Calculated properties

Within PET-MAD corrected by r2SCAN, by classical dynamics, NaCoTiO4 (P21/m) (element: Na, temperature: 600, vacancies: 2) is found to have an activation energy of sodium self-diffusion with 2% vacancies on the sodium sublattice from molecular dynamics with a DFT-corrected interatomic potential of 0.34 eV. Within PET-OMat corrected by r2SCAN, by classical dynamics, NaCoMnO₄ (#59) (element: Na, temperature: 600, vacancies: 2) (remark: the mean slope of a curved Arrhenius plot) is found to have an activation energy of sodium self-diffusion with 2% vacancies on the sodium sublattice from molecular dynamics with a DFT-corrected interatomic potential of 0.38 eV.